Ta8MnMo (space group P-1), at 5 GPa
functional: r²SCAN
lowest optical phonon at the zone centre (negative if imaginary): 111.6 cm⁻¹

AuSn2In (space group I4/mmm)
functional: mBEEF
density of states within about 0.2 eV of the Fermi level: 0.380 states/eV per atom